Simulation summary

1. Fe3Al2Si3 (P-1), Sn substituting for Al (15-fold site), 1 in 8: r2SCAN (remark: doubtful) substitution energy E_sub 1.98 eV